Computed values

willemite-II Si3N4 [I-43d]
functional: r2SCAN meta-GGA
remark: doubtful: it includes the strain energy of another functional's geometry
total energy with respect to the P31c structure: 95.89 meV/atom

β-germanium nitride [P6₃/m, hexagonal], P63/m starting geometry
functional: DFT (PBE)
remark: doubtful: it includes the strain energy of another functional's geometry
total energy with respect to the P31c structure: 2.44 meV/atom

tin nitride [I4̄3d, cubic]
functional: r2SCAN meta-GGA
remark: doubtful: it includes the strain energy of another functional's geometry
total energy with respect to the P31c structure: 15.20 meV/atom